GLLB-SC gives C14H14N4O6 (space group P-1, No. 2) (at 4.5 GPa) a calculated electronic band gap of 3.82 eV.
DFT-PBEsol predicts that Pt4NiGa (space group Cmmm) (spins alternating (001) planes) has a mass density of 17.97 g cm⁻³ and an average nearest-neighbour interatomic distance of 2.615 angstrom.
PBEsol+DMFT gives Ni2Ge2TeSe (space group P21, No. 4) (on the lattice of Pt2Ge2TeSe) a highest long-lived on-site d-electron moment in the paramagnetic (PM) phase of 0.065 Bohr magnetons, a max. instantaneous d moment of 1.042 Bohr magnetons and a quasiparticle mass renormalisation of 1.212.
DFT-PBEsol predicts that Ti2WAl2 (space group P4/mbm, No. 127) has a bulk elastic modulus of 151 GPa.
v2-sregTM predicts that Ag2AuCu5 (space group Amm2) (at 15 GPa) has a DOS within ~0.2 eV of E_F of 0.272 states/eV per atom.
DFT-PBEsol gives Rh8Ge (space group I4/mmm, No. 139) (+3% biaxial strain in the (110) plane) a DOS within ~0.2 eV of E_F of 1.421 states/eV per atom, an elastic strain energy of 17.85 meV/atom and a mean in-plane normal stress in the tension-positive convention of 6.647 GPa.
DFT-PBEsol gives Ba2SrRuS6 (space group I4/m, No. 87) (at 4.5 GPa) a lattice parameter along the a axis of 6.348 angstrom, a c of 11.22 angstrom, a mass density of 4.816 g cm⁻³, an average nearest-neighbour interatomic distance of 2.491 angstrom, a shortest Sr–X distance (X in the first shell) of 2.732 angstrom and a longest Sr bond length in the first coordination shell of 3.074 angstrom.
PBEsol+DMFT gives FeNi5 (space group P-62m) a highest long-lived on-site d-electron moment in the paramagnetic (PM) phase of 2.517 Bohr magnetons and a max. instantaneous d moment of 2.751 Bohr magnetons.
r2SCAN+D3(BJ) gives MnIrO4 (space group P21, No. 4) (remark: doubtful) a magnetic moment per atom of 0.34 μB/atom.
hybrid DFT (HSE06) gives LuAgMo2O8 (space group P-3m1, No. 164) (at 10 GPa) (remark: doubtful) a directionally averaged hole effective mass (harmonic mean) of 5.060 m₀.
DFT-PBEsol gives SrSn2Se3 (space group Immm, No. 71) (+2.4% uniaxial strain along [010], other dimensions held) an elastic strain energy of 5.653 meV/atom and a uniaxial stress σ (positive in tension) of 2.739 GPa.
DFT (r2SCAN) predicts that Os2Ni9As (space group P4/mmm, No. 123) has a volume of 11.4 Å³ per atom.
DFT-PBEsol gives BaRhCoSn2 (space group P4/nmm, No. 129) (on the lattice of BaRhIrSn2) a reflectance at 589 nm of 51.25 %, an index of refraction at 589 nm of 2.424, a k at 589 nm of 2.858, an index of refraction at 193 nm of 1.417 and a k at 193 nm of 1.800.
DFT (r2SCAN) predicts that LaSc3O6 (space group Imm2, No. 44) (-1% biaxial strain in the (010) plane) has a longest O bond length in the first coordination shell of 2.226 angstrom and a strain along the (010) plane normal of 0.929 %.
r2SCAN+rVV10 predicts that Y2Cu4Bi5 (space group I4/mmm, No. 139) (on the lattice of Y2Cu4Sb5) has a DOS within ~0.4 eV of E_F of 0.270 states/eV per atom.
MACE-MPA-0 (machine-learned potential) gives FePtPdCu (space group I-4m2, No. 119) a wavenumber of the lowest-lying optical phonon at the Brillouin zone centre (negative if imaginary) of 117.0 1/cm.